Computed values

* ordered K0.5Na1.5S (P-4m2, No. 115): PET-OMat-S (machine-learned potential) (remark: without LO-TO splitting) top zone-centre optical mode 213 cm^-1
* GaSb2BAs4 (P3m1, No. 156): PET-OMAD-S (machine-learned potential) (remark: without LO-TO splitting) top zone-centre optical mode 545 cm^-1
* ordered In0.2Al0.8N (I-4, No. 82): PET-OMAD-S (machine-learned potential) Hill shear modulus 94.88 GPa, Young's modulus E in the Hill approximation 242.5 GPa, c11 283.0 GPa, c12 115.0 GPa, c13 146.8 GPa, c33 255.9 GPa
* SnCdAg2Te4 (I-42m, No. 121): HSE12 average volume per atom 33.9 Å³ per atom
* MnFrBr2Cl (Cmcm, No. 63): DFT (PBEsol) (remark: not the ground state) highest Γ-point phonon frequency of the simulation cell 258.0 cm^-1, maximum spin magnetic moment on a single atom 4.401 μ_B, mixing energy relative to FrMnCl3 and FrMnBr3 in the P63/mmc structure 2.112 meV per atom
* ZnFr4As2 (R-3m, No. 166): DFT (PBEsol) (remark: doubtful: the gap is so narrow that the bands may be inverted) hole eff. mass (directional harmonic avg.) 0.822 m₀
* Nd3LaBa4N4 (I4mm, No. 107): HSE12 mean density of states in a window of roughly ±0.4 eV centred on E_F 0.469 states/eV per atom, spin polarization near the Fermi level 34.64 %, maximum spin magnetic moment on a single atom 2.986 μ_B
* Ca3PI3 (Pmm2, No. 25): r2SCAN meta-GGA electron effective mass m* 0.71 m₀